Calculations on Cu4NaSb2 (space group R-3m, #166) (after r2SCAN structural relaxation) with PBEsol + Boltzmann transport with a constant mean free path (remark: not checked against measurements) yield a transverse orbital magnetoresistance Δρ/ρ (averaged over three axes, with field times mean free path at 100 T nm) of 2.1 %, a transverse orbital magnetoresistance Δρ/ρ (averaged over three axes, with field times mean free path at 1000 T nm) of 60 %, a longitudinal orbital magnetoresistance Δρ/ρ (averaged over three axes, with field times mean free path at 100 T nm) of 1.4 % and a longitudinal orbital magnetoresistance Δρ/ρ (averaged over three axes, with field times mean free path at 1000 T nm) of 24 %.

With RPBE on r2SCAN geometries, we obtain for a knocked-on oxygen atom in SiO2 (α-quartz type, PKA coordinated by 2 Si, 180-atom supercell, 0 K, recoil direction [-0.37 -0.63 1 -0.83], 23° from the direction to a bonded neighbor, impact parameter 0.6 Å with the Si atom 1.5 Å ahead, PKA energy 35.7 eV, single trajectory) (remark: not checked against measurements) a potential energy over the perfect crystal's (at the trajectory's highest frame) of 23.52 eV.

With harmonic transition-state theory on rev-vdW-DF2, we obtain for the reaction HMe-amd* → Me-amd* + H* on Si-terminated NiSi2(111) (HMe-amd: N,N'-dimethylacetamidine, Me-amd: N,N'-dimethylacetamidinate) (remark: this method missed its lab check on barriers) a log10 of the forward rate constant in s⁻¹ (200 °C) of 6.6, a log10 of the forward rate constant in s⁻¹ (300 °C) of 7.6, a log10 of the forward rate constant in s⁻¹ (400 °C) of 8.4, a log10 of the backward rate constant in s⁻¹ (300 °C, per site at unit coverages) of 4.6 and a log10 of the reaction probability per collision from the gas (300 °C) of 0.0.

With r2SCAN+rVV10, we obtain for a C atom (bonded to 3 H and O; one of 4 alike) of intact adsorbed Ti(OMe)4 on bare Si(100) in the p(2×2) buckled-dimer reconstruction (0.85 nm⁻² coverage) a bond length C-H of 1.09 Å, a bond length C-O of 1.40 Å and a height above the adsorbate-free surface's top heavy atom of 3.3 Å.

Calculations on one CO2 molecule on free-standing monolayer h-BN with a triangular nine-atom hole (six B and three N) whose 9 rim atoms each carry one H with RPBE-D3(0) on r2SCAN+rVV10 geometries (remark: r2SCAN+rVV10 missed its lab check on the few such cases measured; partly strain, at r2SCAN+rVV10's lattice constant) yield a barrier to pass through the sheet from its physisorption well of 0.148 eV.

Calculations on the reaction Hf-O + HCl → Hf-Cl + H-O of one molecule with one Hf-O bond in HfSiO4 glass (at one 1.95 Å bond picked for a low product, with the attacked Hf bonded to 6 O, and the leaving O to 2 Hf at an angle of 107° to the bond, in the product) with r2SCAN+rVV10 (remark: a learned potential made the glass; other bonds change too; the molecule splits at another bond first; the attacked bond doesn't fully break) yield a Bader charge of the attacked Hf of 2.60 e, a Bader charge of the leaving O of -1.32 e, a Bader charge of the molecule's Cl of -0.67 e and a Bader charge of the transferred H of 0.67 e.

Calculations on the reaction [C5HF6O2]* + HfCl4 → Cl* + [C5HF6O2]HfCl3 at a full inhibitor layer of hexafluoroacetylacetone (enol) (bound by Hhfac + NH2* → C5HO2F6* + NH3; 1.7 per nm²) on a-Si3N4 with 4.3 NH2/nm² and 4.3 NH/nm² (supercell area of 1.16 nm²) with optB88-vdW//r2SCAN+rVV10 (remark: not checked against measurements; its edge-sharing tetrahedra may be unusually reactive; one patch of a glass that a learned potential made; the slab has a lower form) yield a transition-state energy (relative to the separated reactants) of 0.74 eV, an activation barrier (from the adsorbed state) of 1.57 eV, a reaction energy (from the separated reactants to the adsorbed products) of -0.91 eV and a reaction energy (from the separated reactants to the separated products) of 0.13 eV.

With transition-state theory on r2SCAN+rVV10, we obtain for the reaction SiMe3(NMe2) → C5H14NSi* + H* (by C-H scission, on the surface's metal atoms; SiMe3(NMe2) = (dimethylamino)trimethylsilane) on W(110) surface covered by half a monolayer of oxygen on triply coordinated sites in a (2×1) pattern (cell footprint 1.13 nm², gas pressure set to 10 Pa) (remark: this method missed its lab check on sticking probabilities; a lower path may exist; assumes that the H is carried off) a log10 of the net rate per site in s⁻¹, ignoring competing reactions (150 °C) of 4.4, a log10 of the net rate per site in s⁻¹, ignoring competing reactions (250 °C) of 4.1, a log10 of the net rate per site in s⁻¹, ignoring competing reactions (350 °C) of 3.7 and a log10 of the net rate per site in s⁻¹, ignoring competing reactions (450 °C) of 3.3.